Calculated properties

amorphous HfO2 with 6.7 F per nm², reaction Hf(MeCp)2Me(OMe) → Hf(MeCp)2(OMe)* + Me* (Hf(MeCp)2Me(OMe) = methoxo(methyl)bis(methylcyclopentadienyl)hafnium), 1.19 nm² cell by r2SCAN+rVV10 (remark: this method missed its lab check on barriers; a lower path may exist; crowded by its periodic images; one patch of a glass that a learned potential made; the slab has a lower form) -> E_a from the adsorbed state 1.02 eV, E_TS relative to the separated reactants -0.98 eV
clean TiN(100), reaction Si2Cl6 → SiCl3* + SiCl3* at a full inhibitor layer of aniline (bound by aniline → C6H6N* + ½ H2; 4.5 per nm²), 1.78 nm² surface unit cell by r2SCAN+rVV10 (remark: not checked against measurements; a higher saddle may lie on the way; its electronic state is in doubt; other bonds change too; the inhibitors move aside, over an unknown barrier) -> E_a from the adsorbed state 3.16 eV